Computed values

Within hybrid DFT (HSE06), SrCa₂F₆ (space group No. 162) (under biaxial strain of +1.6% in the (0001) plane, other dimensions fixed) is found to have a calculated lowest direct band-gap energy E_dir of 8.610 eV, an energy relative to the unstrained structure of 3.953 meV per atom and an average in-plane stress (σ_xx + σ_yy)/2 (tensile > 0) of 2.241 GPa.
NbAu₅ (space group No. 65) was studied in DFT (r2SCAN), where its cell volume per atom equals 17.6 Å^3/atom.